crystal, symmetry, method, enthalpy of formation [eV/atom]
AlSc₄Zr, P4/mmm, r²SCAN, -0.2
TaCuGe2, P4/mmm, MS1, 0.0
MnFe5Al3, Fmm2, PET-OMat-S (machine-learned potential), -0.2
CsKCu₂Cd₂S₄, Cmm2, PET-OMAD-S (machine-learned potential), -0.7
In₃AlNAs₃, Cm, LDA, -0.2
Sc2PdAg, P4/mmm, vdW-DF-cx, -0.6
Zn4Se3Te, Pmm2, rVV10, -0.4
MgZn₄Se₃Te₂, R3m, r²SCAN, -0.8